* surface reaction SiO(ads) → O(ads) + Si(ads) on Rh(111): optB88-vdW//rev-vdW-DF2 (remark: the same calculation in rev-vdW-DF2 missed its lab check) reaction barrier measured from the adsorbed reactant 1.06 eV, transition-state energy relative to the gas-phase reactant -1.75 eV
* the reaction MoCl* → Mo* + Cl* on Mo(321) precovered with 16.2 Si per nm², 1.11 nm² cell: rev-vdW-DF2 (remark: this method missed its lab check on clean surfaces' barriers; the surface itself rearranges) reaction barrier measured from the adsorbed reactant 0.62 eV, transition-state destabilization relative to the clean surface, both energies referenced to the gas (positive = less stable) 0.96 eV
* dissociation of adsorbed CHCHCC into adsorbed CCHCC and H on the Al/Co-terminated CoAl(110) surface: optB88-vdW//rev-vdW-DF2 (remark: the same calculation in rev-vdW-DF2 missed its lab check) reaction barrier measured from the adsorbed reactant 0.63 eV
* reaction Ru(dmbd)(CO)* → Ru(dmbd)* + CO* on Al-terminated RuAl(100), dmbd: 2,3-dimethylbutadiene: RPBE//rev-vdW-DF2 reaction barrier measured from the adsorbed reactant 2.02 eV
* the reaction SiBr3* → SiBr2* + Br* on Si-terminated tetragonal MoSi2(112): rev-vdW-DF2 (remark: this method missed its lab check; the saddle has no imaginary mode on a rigid slab; the saddle is mainly another motion than the bond's breaking) reaction barrier measured from the adsorbed reactant 0.09 eV
* reaction Ru(acac)(CO)* → Ru(acac)* + CO* on Ru(10-11), acac: acetylacetonate: optB88-vdW//rev-vdW-DF2 (remark: the same calculation in rev-vdW-DF2 missed its lab check) reaction barrier measured from the adsorbed reactant 0.46 eV
* surface reaction CHCHCCH_ads → CHCHC_ads + CH_ads at the Al-terminated (001) surface of θ-CuAl2: r2SCAN+rVV10//rev-vdW-DF2 (remark: the same calculation in rev-vdW-DF2 missed its lab check) reaction barrier measured from the adsorbed reactant 1.01 eV
* the reaction Mo(CO)6* → Mo(CO)5* + CO* on Si-terminated Mo3Si(110): optB88-vdW//rev-vdW-DF2 (remark: the same calculation in rev-vdW-DF2 missed its lab check) reaction barrier measured from the adsorbed reactant 0.79 eV, transition-state energy relative to the gas-phase reactant 0.26 eV
* CCHCHO* dissociation to CCHCO* + H* at the (111) surface of copper: r2SCAN+rVV10//rev-vdW-DF2 (remark: the same calculation in rev-vdW-DF2 missed its lab check) reaction barrier measured from the adsorbed reactant 1.10 eV
* decomposition CH3CHCH* → CH2CHCH* + H* over Ni-terminated δ-Ni2Si(100), indexed with b < a < c: RPBE//rev-vdW-DF2 reaction barrier measured from the adsorbed reactant 1.04 eV
* CHF2* dissociation to CF2* + H* at the (211) surface of iridium: RPBE//rev-vdW-DF2 (remark: the saddle is mainly another motion than the bond's breaking) reaction barrier measured from the adsorbed reactant 0.19 eV
* reaction chain-C6* → CCCCC* + C* on Al-terminated γ-TiAl(110), chain-C6: a chain of bare carbon atoms: optB88-vdW//rev-vdW-DF2 (remark: the same calculation in rev-vdW-DF2 missed its lab check; the surface itself rearranges; a much lower path may exist) reaction barrier measured from the adsorbed reactant 1.41 eV